Calculated properties

r2SCAN gives cubic ordered Ba<sub>0.5</sub>Sr<sub>0.5</sub>Cd<sub>2</sub> in F-43m a theoretical density of 6.407 g/cc, a ⟨d<sub>NN</sub>⟩ of 3.317 Å, a unit-cell edge length a of 8.876 Å and a mean interatomic distance between cadmium and its 6 nearest neighbouring atoms of 3.138 Å.
r2SCAN predicts that K2LiAgTiS4 in P1 has a theoretical density of 2.753 g/cc, a ⟨d<sub>NN</sub>⟩ of 2.502 Å, a unit-cell edge length a of 7.302 Å, a b-axis length of 8.114 Å, a cell parameter along the c axis of 8.310 Å and a mean interatomic distance between silver and its 3 nearest neighbouring atoms of 2.583 Å.